Calculations on a surface O atom (bonded to C and Si; 1.3 Å below the surface's top heavy atom; one of 4 alike) of α-cristobalite SiO2(101) surface with 4.9 OCH3 groups per nm² with HSE06 ΔSCF on r²SCAN+rVV10 geometries (remark: its lab check passed, but had no case like this) yield an O 1s core ionization energy (vacuum-level reference, calibrated using one measured peak) of 537.08 eV and an E_B(O 1s) − E_B(substrate O 1s) of 0.28 eV.